B3LYP-D4/C-PCM predicts that the first intermediate formed when aqueous NH3 cleaves the Si-N bond of the silicon nitride model cluster Si(NH2)2F-NHSiH3 (3 further explicit waters, etchant at 1 mol/L, associative path; at this point: adduct) has a Si-N distance (bond to the leaving group) of 1.749 Å, a Si-O distance (new bond) of 1.794 Å and an angle between the new bond and the bond to the leaving group of 89 degrees.

B3LYP-D4/C-PCM predicts that the second intermediate in the aqueous cleavage of the Si-N bond of Si(NH2)2(OH)-NH2 (a cluster model of silicon nitride) by water (helped by H3PO4) (3 further explicit waters, etchant at 1 mol/L, associative path; at this point: adduct) has a Si-N distance (bond to the leaving group) of 1.940 Å.

B3LYP-D4/C-PCM predicts that the second intermediate formed during Si–N scission of Si(NH2)2(OH)-N(SiH3)2 (Si3N4 cluster model) by aqueous H3PO4 (3 further explicit waters, etchant at 1 mol/L, associative path; at this point: adduct) has a Si-N distance (bond to the leaving group) of 2.035 Å.

B3LYP-D4/C-PCM gives the first intermediate in the aqueous cleavage of the Si-N bond of Si(OSiH3)2(NH2)-NHSiH3 (a cluster model of silicon oxynitride) by F⁻ (3 further explicit waters, etchant at 1 mol/L, associative path; at this point: adduct) a Si-N distance (bond to the leaving group) of 1.737 Å, a Si-F distance (new bond) of 1.794 Å and an angle between the new bond and the bond to the leaving group of 89 degrees.

B3LYP-D4/C-PCM predicts that the first transition state in the aqueous cleavage of the Si-N bond of SiH(OH)2-NHSiH3 (a cluster model of silicon nitride) by HF2⁻ (3 further explicit waters, etchant at 1 mol/L, associative path; at this point: Si-F forms) has a Si-N distance (bond to the leaving group) of 1.738 Å, a magnitude of the imaginary frequency of 78 cm-1, a Si-F distance (forming bond) of 2.328 Å and an angle between the forming bond and the bond to the leaving group of 79 degrees.

B3LYP-D4/C-PCM gives the first intermediate in the aqueous cleavage of the Si-N bond of Si(NH2)3-NHSiH3 (a cluster model of silicon nitride) by water (helped by H2PO4⁻) (3 further explicit waters, etchant at 1 mol/L, associative path; at this point: adduct) a Si-N distance (bond to the leaving group) of 1.739 Å, a Si-O distance (new bond) of 1.857 Å and an angle between the new bond and the bond to the leaving group of 90 degrees.

B3LYP-D4/C-PCM predicts that the fifth transition state in the aqueous cleavage of the Si-N bond of Si(NH2)3-NHSiH3 (a cluster model of silicon nitride) by H2SO4 (3 further explicit waters, etchant at 1 mol/L, its parts already together, associative path; at this point: H transfer) has a Si-N distance (bond to the leaving group) of 1.888 Å and a magnitude of the imaginary frequency of 699 cm-1.

B3LYP-D4/C-PCM gives the second transition state (TS2) for breaking the Si-N bond of the Si3N4 model cluster Si(NH2)3-NHSi(NH2)3 with OH⁻(aq) (3 further explicit waters, etchant at 1 mol/L, associative path; at this point: H transfer) a Si-N distance (bond to the leaving group) of 1.777 Å and a magnitude of the imaginary frequency of 1030 cm-1.

B3LYP-D4/C-PCM predicts that aqueous Si(NH2)3-NHSiH3 (before any attack on the bond shown by the dash) has a Si-N distance (bond to the leaving group) of 1.733 Å.

B3LYP-D4/C-PCM predicts that the intermediate in the aqueous cleavage of the Si-N bond of Si(OSiH3)3-NHSiH3 (a cluster model of silicon oxynitride) by acid hydrolysis with H3O⁺ (3 further explicit waters, etchant at 1 mol/L, associative path; at this point: adduct) has a Si-N distance (bond to the leaving group) of 1.968 Å.

B3LYP-D4/C-PCM predicts that the fourth intermediate in the aqueous cleavage of the Si-N bond of Si(NH2)2F-NHSiH3 (a cluster model of silicon nitride) by HF2⁻ with NH4⁺ (3 further explicit waters, etchant at 1 mol/L, its parts already together, associative path; at this point: adduct) has a Si-N distance (bond to the leaving group) of 1.920 Å.

ωB97X-D3(BJ) gives the transition state of the gas-phase reaction HN(CH3)2 + SiCl(OSiH3)3 → HCl + Si(OSiH3)3(N(CH3)2) (singlet path, step 2 of 2; second reactant: a molecular model of a chloride; surface modeled: silica) a Si-N distance (bond that the reaction forms) of 1.75 Å and a Si-N Mayer bond order (bond that the reaction forms) of 1.04.

B3LYP-D4/C-PCM predicts that the first intermediate in the aqueous cleavage of the Si-N bond of Si(OH)3-NHSiH3 (a cluster model of silicon nitride) by OH⁻ with N(CH3)4⁺ (3 further explicit waters, etchant at 1 mol/L, its parts already together, associative path; at this point: adduct) has a Si-N distance (bond to the leaving group) of 1.744 Å.

B3LYP-D4/C-PCM predicts that the first intermediate in the aqueous cleavage of the Si-N bond of SiCl(OH)2-NHSiH3 (a cluster model of nitride with leftover Cl) by water (3 further explicit waters, in pure water, associative path; at this point: adduct) has a Si-N distance (bond to the leaving group) of 1.713 Å.

ωB97X-D3(BJ) gives the gas-phase reaction Si(CH3)3(N(CH3)2) + Si(OH)3(Si(OH)3) → Si(CH3)3(Si(OH)3) + Si(OH)3(N(CH3)2) (second reactant: a molecular model of an oxygen vacancy, which is an Si-Si bond; surface modeled: silica) a Si-N distance (reacting bond in the first reactant) of 1.74 Å, a Si-N Mayer bond order (reacting bond in the first reactant) of 1.07, a Hirshfeld charge on the Si in the first reactant of 0.41 e, a Si-Si distance (reacting bond in the second reactant) of 2.32 Å, a Si-Si Mayer bond order (reacting bond in the second reactant) of 0.88 and a Hirshfeld charge on the Si at the reaction site in the second reactant of 0.42 e.

ωB97X-D3(BJ) gives the reactant complex of the gas-phase ligand exchange SiH3N(CH3)2 + Al(C2H5)3 → SiH3CH2CH3 + Al(N(CH3)2)(C2H5)2 (spin singlet) a Si-N distance (bond that the reaction breaks) of 1.78 Å, a Si-N Mayer bond order (bond that the reaction breaks) of 0.89, a Al-C distance (bond that the reaction breaks) of 1.99 Å, a Al-C Mayer bond order (bond that the reaction breaks) of 1.01, a Si-C distance (bond that the reaction forms) of 3.33 Å and a Si-C Mayer bond order (bond that the reaction forms) of 0.03.